monoclinic Se4SnZr (space group #12), 2D sheet, 4-layer slab by DFT (LDA) → work function 6.1 eV